DFT results

Formula, Space group, System, measured, Theory, Remark, Result
YPb2VO6, #38, -, -, DFT-PBEsol, -, cell length a 7.506 Å; b 6.191 Å; cell parameter along the c axis 6.563 Å; D_calc 7.079 g cm⁻³; average nearest-neighbour interatomic distance 1.975 Å; shortest nearest-neighbor distance 1.676 Å
In5P3Sb2, #119, -, -, r²SCANh, -, computed VBM–CBM gap 0.7 eV
LiInW2O8, #3, -, LiInW2O8 (C2/c): density 7.31 g/cm³ (single crystal), DFT-PBE, -, cell length a 4.867 Å; b 5.905 Å; cell parameter along the c axis 5.012 Å; D_calc 7.118 g cm⁻³; average nearest-neighbour interatomic distance 1.895 Å; average distance between In and its 6 nearest neighbours 2.178 Å
rutile VO2, #136, "(001) surface plane, 7.1 Å thin film", -, PET-OMat-S (machine-learned potential), -, surface formation energy 1.5 J/m2
Sc5Al2N7, #12, "neutral Vac_Sc (site 2 of 3), periodic cell with 42 atoms", -, hybrid DFT (HSE06), -, computed largest eigenvalue gap in the neighborhood of the Fermi level 1.478 eV; computed energy of the lowest unoccupied state relative to the highest occupied state 0.000 eV
In5GaPAs5, #156, "neutral Vac_As (site 5 of 5), periodic cell with 36 atoms", -, DFT (r2SCAN), -, mean radial displacement of the defect's first coordination shell (positive outward) -0.318 Å; maximum host-atom displacement 0.366 Å
HfPtSi, #62, "neutral Pt_Si, periodic cell with 24 atoms", -, DFT-PBE, -, computed energy of the lowest unoccupied state relative to the highest occupied state 0.000 eV
TaMoS3Se, #156, "neutral Vac_Mo, 24-atom supercell, referenced to the pure elements", -, optB88-vdW, doubtful: it includes the strain energy of another functional's geometry, energy of formation 6.4 eV